| Compound | Symmetry | System | Method | Remark | Result |
|---|---|---|---|---|---|
| CH2NH on Ni(111) | - | - | detailed balance with unit sticking on optB88-vdW//rev-vdW-DF2 | the same calculation in rev-vdW-DF2 missed its lab check on binding energies | base-10 logarithm of the desorption rate constant in s⁻¹ at 200 °C 4.8; base-10 logarithm of the desorption rate constant in s⁻¹ at 300 °C 7.0; base-10 logarithm of the desorption rate constant in s⁻¹ at 400 °C 8.5 |
| cubic hafnium carbide (HfC) | Fm-3m, cubic | hydrogen diffusing interstitially | PBEsol on rescaled r²SCAN geometries | not checked against measurements | classical energy barrier to three-dimensional migration (no ZPE) 0.50 eV; activation energy for three-dimensional migration including r2SCAN zero-point energy 0.34 eV |